Simulation summary

H2O adsorbed on a full inhibitor layer of aniline (bound by aniline → C6H6N* + ½ H2; 2.7 per nm²) on clean W(110) (1.48 nm² cell) was studied in r²SCAN+rVV10, where its minimum interatomic distance between H of the adsorbed molecule and W of the substrate surface equals 2.83 angstrom and its total Bader charge of the adsorbed molecule equals -0.08 e.